When the (100) surface of Y3BiTe2 [C2/m] (12.3 Å film) is calculated with HSE06, the near-Fermi-level density of states (DOS, window half-width ≈ 0.2 eV) is 0.461 states/eV per atom.